First-principles data

rhombohedral GaCo<sub>4</sub>Ge<sub>3</sub> (space group R3, #146) / PBEsol / density 9.11 g/cc / formation energy with respect to competing phases 7 meV atom⁻¹ / total DOS at the Fermi energy 0.75 per eV per atom
Fe3Zn2 (space group P-1) / r²SCAN / bulk modulus B 138 GPa